First-principles data

Formula & Symmetry & System & Theory & Remark & Result \\
\hline
monoclinic V2Sn2S5Se3 & Cm, monoclinic & free-standing 2D crystal, 1 layer & r2SCAN+D3(BJ) & - & cleavage energy Ecl 0.34 J m⁻² \\
cubic AuCuSi (gold copper silicide) & F-43m, cubic & (110) surface plane, 10.1 Å film & DFT (PBEsol) & doubtful & average DOS within approximately ±0.2 eV of the Fermi level 0.397 states/eV per atom \\
monoclinic YSeO3F & P21/m, monoclinic & arsenic replacing oxygen (3-fold site), 16.7% As & DFT (r2SCAN) & - & a-axis lattice constant 4.291 angstrom; lattice constant b 8.564 angstrom; length of lattice vector c 6.467 angstrom; average nearest-neighbor distance at the doped site 2.419 angstrom; volume change per atom 17.22 % \\
rhombohedral Li2IrCl6 (lithium iridium chloride) & R-3, rhombohedral & free-standing 2D crystal, 2 layers & rMS-RPBEl & - & calculated Eg 0.00 eV \\
rhombohedral RbScTl2I6 (rubidium scandium thallium iodide) & R3, rhombohedral & - & hybrid DFT (HSE06) & - & calculated largest spacing between adjacent energy levels near the Fermi level 3.308 eV; calculated electronic gap between occupied and empty levels 3.308 eV \\
rhombohedral LaZnPS & R-3m, rhombohedral & - & DFT (PBEsol) & - & average volume per atom 22.3 Å³ per atom \\
hexagonal intermetallic WRh3 & P63/mmc, hexagonal & (10-11) surface plane, 9.6 Å film & hybrid DFT (HSE06) & - & average DOS within approximately ±0.2 eV of the Fermi level 0.709 states/eV per atom \\
hexagonal YCuSi (yttrium copper silicide) & P63/mmc, hexagonal & (11-20) surface plane, 8.2 Å film & hybrid DFT (HSE06) & - & vacuum work function 3.58 eV \\